DFT results

Calculations on Ca4Cd2SbAsBi2 in #8 with r²SCAN yield a density of 5.670 g/cm³, a mean distance to the nearest neighbour of 2.972 Å, a lattice constant a of 17.70 Å, a lattice constant b of 4.582 Å, a lattice constant c of 7.218 Å and a β of the conventional cell of 90.25 °.
With HSE, we obtain for HfCo2Sc in #225 a formation energy of -0.5 eV/atom.